At the HSE06 on r²SCAN geometries level, the γ-line for a rigid shift of 1/2[1-10] on the (111) plane of indium phosphide (space group F-43m) (shuffle set, p = 2×10²⁰ cm⁻³) (remark: not checked against measurements) shows a unstable stacking fault energy (relaxed only along the normal) of 1057 mJ/m².

At the RPBE on r²SCAN geometries level, the γ-line for a rigid shift of 1/3[-12-10] on the (10-10) plane of osmium (space group P6_3/mmc) (remark: not checked against measurements) shows a unstable stacking fault energy (relaxed only along the normal) of 1437 mJ/m².